* Sc<sub>4</sub>Ru<sub>3</sub>Pd (space group P4/mmm), Cu-on-Pd substitution (Cu<sub>Pd</sub>), 1-in-4 replacement: DFT-PBEsol mean density of states in a window of roughly ±0.4 eV centred on E<sub>F</sub> 0.544 states/eV per atom
* Rh<sub>8</sub>PbGe<sub>5</sub>Si<sub>2</sub> (space group Pm), distant dopant pair: WC mean density of states in a window of roughly ±0.4 eV centred on E<sub>F</sub> 0.466 states/eV per atom
* Ni (nickel), substitutional In dopant (In<sub>Ni</sub>), 1-in-27 replacement: DFT-PBEsol cell length a 3.498 Å, average distance from the dopant site to its 12 nearest neighbors 2.529 Å, volume change per atom 2.990 %
* SrLaCu<sub>2</sub>Sb<sub>2</sub> (space group P-3m1), (11-20)-oriented surface, 8.8 Å thick: SG4 mean density of states in a window of roughly ±0.2 eV centred on E<sub>F</sub> 0.369 states/eV per atom
* Sn<sub>3</sub>GeO<sub>8</sub> (space group Pmmm): DFT-r2SCAN cell length a 3.133 Å, lattice parameter b 6.596 Å, lattice parameter c 6.663 Å
* LaRh6Si3Sb (space group P-6m2), neutral Rh vacancy (4-fold site), 33-atom cell, from the pure elements: DFT-PBEsol formation enthalpy 1.22 eV
* Ta<sub>5</sub>Se<sub>2</sub> (space group I4/mmm), atomically thin sheet, 1L: r²SCAN+D3(BJ) electron work function 3.86 eV
* PbSnSSe (space group Cm), Te-on-Se substitution (Te<sub>Se</sub>) (next to 2 Pb and 3 Sn), 1-in-6 replacement: MS2 (remark: doubtful: it includes the strain energy of another functional's geometry) substitution energy 0.52 eV
* MgRh5Zn4 (space group P4/mmm): DFT-HSE06 (remark: doubtful: the average over energy may be far from the value at the Fermi level itself, and can even change the other way) mean density of states in a window of roughly ±0.4 eV centred on E<sub>F</sub> 0.363 states/eV per atom
* Ag<sub>16</sub>SiGe (space group C2/m): GFN1-xTB (tight binding) Hill-averaged shear modulus G<sub>H</sub> 16.71 GPa, Hill Young's modulus E<sub>H</sub> 47.78 GPa, highest Gamma-point phonon wavenumber of the calculated cell 174.0 cm^-1, energy of mixing ΔE<sub>mix</sub> (reference states: Ag<sub>8</sub>Ge and Ag<sub>8</sub>Si, both in space group I4/mmm) -2.969 meV atom⁻¹, ν (Hill average) 0.430, polycrystalline longitudinal sound velocity 3.853 km s⁻¹
* Sn<sub>3</sub>Se<sub>4</sub>, Ga-on-Sn substitution (Ga<sub>Sn</sub>) (site 1 of 2) in a sheet, 1-in-12 replacement: DFT-HSE06 (remark: doubtful: the cells may differ in a second way, such as a distortion that only some of them made, so their differences needn't come from the stated change) mean density of states in a window of roughly ±0.4 eV centred on E<sub>F</sub> 0.162 states/eV per atom
* W<sub>3</sub>MoC<sub>2</sub> (space group P2/m), neutral H interstitial (H<sub>i</sub>), 36 atoms/cell: DFT-HSE06 mean density of states in a window of roughly ±0.4 eV centred on E<sub>F</sub> 0.408 states/eV per atom
* YBi<sub>3</sub>O<sub>4</sub>Se<sub>2</sub> (space group Amm2): DFT-HSE06 average distance from Y to its 4 nearest neighbors 2.274 Å
* Cd₄SSeTe₂ (space group Amm2): DFT-PBEsol cell volume per atom 30.2 Å³ per atom
* W<sub>2</sub>S<sub>3</sub>Se (space group Pc), atomically thin sheet, 2L: revTPSS calculated lowest direct bandgap 1.464 eV
* AgInGa4Te8 (space group C2), Cd substituting for Ga (site 2 of 3), 25% Cd: DFT-r2SCAN cell length a 8.838 Å, lattice parameter b 12.14 Å, lattice parameter c 8.623 Å, average distance from the dopant site to its 4 nearest neighbors 2.815 Å, volume change per atom 1.877 %